First-principles data

Compound; Symmetry; System; Theory; Result
InGa3Se3S; P3m1; -; rev-vdW-DF2; E_form -0.56 eV per atom
hexagonal C6TaV4W; P-6, hexagonal; (0001)-plane biaxial strain: +0.8%; DFT (PBE); DOS within ~0.4 eV of E_F 0.863 states/eV per atom
CaHfO2S; P4/mmm; at 6 GPa; DFT (PBE); "cell parameter a 4.031 Å; unit cell dimension c 5.029 Å; crystallographic density D_x 5.743 g/cc; nearest-neighbor distance averaged over all atoms 2.282 Å; shortest center-to-vertex distance in the O coordination polyhedron 2.015 Å; distance from O to its farthest first-shell neighbor 2.015 Å"
AlB3N4; R3m; at 0.5 GPa; DFT-LDA; theoretical VBM–CBM gap 0.43 eV